DFT results

[PBE] YCo₃Ge₂ (space group P6/mmm, No. 191): E_f = -0.5 eV per atom